First-principles data

Compound, Symmetry, Method, Result
CoB, Pnma, r2SCAN, elastic modulus c44 228 GPa; elastic modulus c55 163 GPa; elastic modulus c66 174 GPa
Pb(SeO3)2, P21/c, r²SCAN shifted to the HSE06 gap, 589 nm refractive index for polarization 4° off the c-axis 2.01; index of refraction for b-polarized light (589 nm) 2.12; refractive index at 589 nm for light polarized almost perpendicular to the bc plane 2.15
C4H7ClN2Na2O4S, No. 74, r²SCAN+rVV10, electric field gradient Vzz at Na -0.59 ×10²¹ V/m²; electric field gradient asymmetry η at the sodium nucleus 0.60; unsigned quadrupole coupling constant (QCC) of Na 1.47 MHz; highest zero-field quadrupole resonance frequency of the Na nuclei 0.779 MHz; electric field gradient Vzz at N -6.14 ×10²¹ V/m²; electric field gradient asymmetry η at the nitrogen nucleus 0.41
Hf2NiAl8, No. 123, r2SCAN, distance between the nearest nickel and aluminum atoms 2.43 angstrom; shortest Al–Al distance 2.64 angstrom; distance between the nearest hafnium and aluminum atoms 2.85 angstrom